First-principles data

Task: estimate the HSE06 result for Sc on Ga's site next to a vacancy of Ga in wurtzite GaN (P63mc) (charge -1, spin 1, about Cs symmetry, nucleus: Ga with 4 N at 1.92 to 1.94 Å, 1.93 Å from the atom with the most spin, mean of 2 alike).
Answer: C_Q(⁶⁹Ga) 9.81 MHz, nuclear quadrupole coupling asymmetry η 0.89, spin-up minus spin-down electron count in the atom's Voronoi cell -0.002 electrons, net s-electron spin within the atom's projector augmented-wave sphere -0.005 electrons, l = 1 component of the spin population in the atom's PAW sphere -0.010 electrons and integrated d spin density inside the atomic PAW sphere 0.010 electrons